Calculated properties

gas-phase reaction SbCl2(NH2) → SbCl2 + NH2 by r2SCAN-D4//PBE0-D3(BJ) (remark: not checked against measurements) → BDE_298 268.2 kJ/mol